Computed values

Within r2SCAN, Pd at the Rh(111)/β-Si₃N₄(0001) coincidence interface (ground-state solute site, one solute per 1.56 nm² of interface, lattice-matched at 25:3 surface cells with a 30° twist, Si₃N₄ strained by 2% and 2%) (remark: an idealized interface, with no sites tried inside the Si3N4) is found to have a nearest Rh neighbor distance of the Pd solute of 2.64 angstrom, a nearest Si neighbor distance of the Pd solute of 2.81 angstrom, a nearest N neighbor distance of the Pd solute of 2.95 angstrom, a Bader charge on the Pd solute atom of -0.05 e, a local magnetic moment of the Pd solute from Hirshfeld analysis of 0.00 μB and a Voronoi atomic volume of segregated Pd of 15.5 Å³.